r2SCAN+U run on SrMoF5 in C2/c finished: vibrational free energy at 50 K = 45 meV/atom, vibrational free energy at 100 K = 41 meV/atom, vibrational free energy at 200 K = 26 meV/atom, vibrational free energy at 298 K = 1 meV/atom, vibrational free energy at 600 K = -116 meV/atom, vibrational free energy at 1000 K = -330 meV/atom
r2SCAN+rVV10 run on CeSe2Br2 in C2/m, at 300 K finished: force from third-order IFCs as % of that from second-order IFCs at classical thermal displacements = 21, 4ph percentage of the scattering rate of heat-carrying modes = 21, tunnelling contribution as a percentage of thermal conductivity = 13
r2SCAN + SOC run on stannite Cu2ZnSiS4 in I-42m finished: ni(900 K) = 2.7e+15 cm^-3
r2SCAN+U and HSE06 run on monazite CePO4 finished: ε(0) = 12.2; vs experiment: static permittivity 11.6 (ceramic, at microwave frequency)
r2SCAN + SOC run on SrGeO4H2 in I-42d, holes (remark: The holes are so heavy that they may hop rather than move in bands, which the calculation assumes) finished: largest ratio of power factor to scattering time at 300 K = 15 ×10¹⁰ W/(m K² s), largest ratio of power factor to scattering time at 600 K = 14 ×10¹⁰ W/(m K² s), largest ratio of power factor to scattering time at 900 K = 12 ×10¹⁰ W/(m K² s)
PBEsol + SOC run on La2Ir2Cu in Immm finished: intraband plasma frequency Ωp = 3.8 eV, root-mean-square Fermi velocity = 0.43 ×10⁶ m/s, DOS at EF summed over both spin channels = 0.62 per eV per atom, total e–ph coupling constant = 0.62, electron–phonon transport coupling constant λtr = 0.60, phonon energy at which the cumulative transport electron-phonon coupling reaches half its total = 8.3 meV
r2SCAN run on Gd4Ru6O19 in I23 finished: Ru–O nearest-neighbor distance = 1.95 Å, Gd–O nearest-neighbor distance = 2.40 Å
HSE06 + SOC run on Zn3Ti2O7 in Cmc21, p-type conduction finished: S (900 K, doping 1e+18 cm⁻³) = 896 μV/K, S (900 K, doping 1e+19 cm⁻³) = 697 μV/K, S (900 K, doping 1e+20 cm⁻³) = 499 μV/K, S (900 K, doping 1e+21 cm⁻³) = 304 μV/K
r2SCAN run on BaCu2O2 in I41/amd finished: highest longitudinal-optic (LO) polar mode frequency = 638 cm-1
r2SCAN run on SnB4O7 in Pmn21 finished: average LO phonon energy = 59 meV
r2SCAN run on SrZn(SeO4)2 in R-3 finished: vibrational free energy at 50 K = 69 meV/atom, vibrational free energy at 100 K = 67 meV/atom, vibrational free energy at 200 K = 55 meV/atom, vibrational free energy at 298 K = 35 meV/atom, vibrational free energy at 600 K = -60 meV/atom, vibrational free energy at 1000 K = -240 meV/atom
HSE06 run on A-type Pr2O3, p-type conduction finished: S (900 K, doping 1e+18 cm⁻³) = 897 μV/K, S (900 K, doping 1e+19 cm⁻³) = 698 μV/K, S (900 K, doping 1e+20 cm⁻³) = 500 μV/K, S (900 K, doping 1e+21 cm⁻³) = 306 μV/K
HSE06 + SOC run on Ca2TiSiO6 in Fm-3m, electrons as charge carriers finished: largest ratio of power factor to scattering time at 300 K = 21 ×10¹⁰ W/(m K² s), largest ratio of power factor to scattering time at 600 K = 57 ×10¹⁰ W/(m K² s), largest ratio of power factor to scattering time at 900 K = 79 ×10¹⁰ W/(m K² s)
r2SCAN + SOC run on HfCuSiAs in P4/nmm (remark: The undoped crystal's own electrons and holes change the coefficient by 10 μV/K or more up to 10²¹ per cm³ at 300 K, up to 10²¹ at 600 K and up to 10²¹ at 900 K, and the second set's often at heavier doping and lower temperature too. Those values, of which some even have their sign reversed, hang on the overlap, and on giving electrons and holes the same relaxation time. r2SCAN can close a real gap) finished: Seebeck coefficient S (undoped, DOS scattering, 300 K) = 3 μV/K, Seebeck coefficient S (undoped, DOS scattering, 600 K) = 3 μV/K, Seebeck coefficient S (undoped, DOS scattering, 900 K) = 3 μV/K
r2SCAN+rVV10 run on Cr2S2IBr in Pmm2, at 600 K finished: phonon thermal conductivity along the a axis = 6.3 W/mK, κ_lat (b axis) = 4.2 W/mK, LTC along the c-axis = 0.37 W/mK
r2SCAN run on PbTiO3 in Imma (remark: has imaginary modes) finished: lowest phonon frequency ω_min (imaginary shown as negative) = -171 cm-1, phonon cutoff frequency = 802 cm-1
r2SCAN+U+rVV10 run on CsNiBr3 in P63/mmc finished: phonon cutoff frequency = 221 cm-1, first moment of the normalized phonon density of states = 105 cm-1, TD derived from the average phonon frequency = 202 K, width of the widest forbidden frequency range between phonon bands = 18 cm-1, E_ZPE = 19.6 meV/atom, specific heat capacity at constant volume cV (T = 298 K) = 0.282 kJ/(kg K)
r2SCAN run on Zr4N3 in C2/m finished: first moment of the normalized zirconium partial phonon density of states = 195 cm-1, first moment of the normalized nitrogen partial phonon density of states = 478 cm-1
r2SCAN + SOC run on TlAgS in Pnma, p-type conduction (remark: The undoped crystal's own electrons and holes change the coefficient by 10 μV/K or more up to 10¹⁸ per cm³ at 600 K and up to 10¹⁹ at 900 K, and the second set's often at heavier doping and lower temperature too. Those values, of which some even have their sign reversed, hang on the gap, and on giving electrons and holes the same relaxation time. r2SCAN usually makes a gap too narrow. HSE06 gives these bands a gap of 0.98 eV) finished: highest power factor normalised by the relaxation time at 300 K with a Seebeck coefficient of magnitude no less than 100 microvolts per K = 6.4 ×10¹⁰ W/(m K² s)
r2SCAN+rVV10 run on Y2Cl3 in C2/m, at 600 K finished: 50% thermal conductivity accumulation frequency at 100 nm grain size = 69 cm-1, 90% thermal conductivity accumulation frequency at 100 nm grain size = 129 cm-1
r2SCAN run on Cu3Si in Pmmn finished: u_rms(Cu) along a at 298 K = 0.083 Å, rms displacement of Cu along the b axis at 298 K = 0.087 Å, rms vibrational amplitude of copper in the c direction at 298 K = 0.087 Å, u_rms(Si) along a at 298 K = 0.072 Å, rms displacement of Si along the b axis at 298 K = 0.078 Å, rms vibrational amplitude of silicon in the c direction at 298 K = 0.083 Å
r2SCAN + SOC run on chalcopyrite AgGaSe2 (remark: The undoped crystal's own electrons and holes change the coefficient by 10 μV/K or more up to 10¹⁸ per cm³ at 900 K, and the second set's often at heavier doping and lower temperature too. Those values hang on the gap, and on giving electrons and holes the same relaxation time. r2SCAN usually makes a gap too narrow. HSE06 gives these bands a gap of 1.41 eV) finished: intrinsic Seebeck coefficient along the a axis at 600 K = -534 μV/K, intrinsic Seebeck coefficient along the a axis at 900 K = -363 μV/K, Seebeck tensor component Scc at 600 K without doping = -502 μV/K, Seebeck tensor component Scc at 900 K without doping = -368 μV/K
r2SCAN run on ZnGeN2 in P21/c finished: ε(0) = 9.7
HSE06 run on Ba3PtS2 in Immm finished: high-frequency dielectric constant = 5.55, refractive index = 2.35, linear birefringence = 0.061, reflectance R (hν < Eg) = 0.163, clamped-ion polarisability = 27.9 Å³ per formula unit
r2SCAN run on DyZnPO in R-3m finished: dimensionless Fröhlich hole–phonon coupling constant = 0.940, E_bind of the hole polaron = 47 meV, hole polaron effective mass = 0.54 m0, average LO phonon energy = 48 meV
r2SCAN run on NaCl-type ScSe finished: root-mean-square displacement of Sc along one axis at 298 K = 0.115 Å, root-mean-square displacement of Se along one axis at 298 K = 0.085 Å
r2SCAN+rVV10 run on RbCaSb in P4/nmm finished: root-mean-square displacement of Rb along one axis at 0 K = 0.061 Å, root-mean-square displacement of Ca along one axis at 0 K = 0.055 Å, root-mean-square displacement of Sb along one axis at 0 K = 0.044 Å
r2SCAN run on Sr3SmRhO6 in R-3c finished: rms vibrational amplitude of strontium in the c direction at 298 K = 0.075 Å, u_rms of Sr perpendicular to c at 298 K = 0.076 Å, rms vibrational amplitude of samarium in the c direction at 298 K = 0.057 Å, u_rms of Sm perpendicular to c at 298 K = 0.067 Å, rms vibrational amplitude of rhodium in the c direction at 298 K = 0.052 Å, u_rms of Rh perpendicular to c at 298 K = 0.058 Å
r2SCAN + SOC run on TaNiB2 in Pnma, p-type conduction (remark: The undoped crystal's own electrons and holes change the coefficient by 10 μV/K or more up to 10²¹ per cm³ at 300 K, up to 10²¹ at 600 K and up to 10²¹ at 900 K, and the second set's often at heavier doping and lower temperature too. Those values hang on the overlap, and on giving electrons and holes the same relaxation time. r2SCAN can close a real gap. HSE06 gives these bands no gap) finished: S (600 K, doping 1e+18 cm⁻³) = 2 μV/K, S (600 K, doping 1e+19 cm⁻³) = 2 μV/K, S (600 K, doping 1e+20 cm⁻³) = 2 μV/K, S (600 K, doping 1e+21 cm⁻³) = 5 μV/K
r2SCAN run on W3Mo in Immm finished: pressure shift rate of the highest-frequency vibrational mode = 1.5 cm-1/GPa, Grüneisen constant of the highest-frequency vibration = 1.82, minimum phonon Gruneisen parameter with a low-frequency cutoff of 50 cm-1 = 1.0, bulk modulus of elasticity = 307 GPa
r2SCAN+rVV10 run on HgIn4P4S in R3m, at 600 K finished: force from third-order IFCs as % of that from second-order IFCs at classical thermal displacements = 26, 4ph percentage of the scattering rate of heat-carrying modes = 37, tunnelling contribution as a percentage of thermal conductivity = 5
r2SCAN run on AgAsO4 in C2/c, at 300 K finished: lattice contribution to the thermal conductivity along a within one grain of size 100 nm = 8.5 W/mK, lattice thermal conductivity along the b axis within a single 100 nm grain = 2.7 W/mK, grain-interior phonon thermal conductivity parallel to c at 100 nm grain size = 7.1 W/mK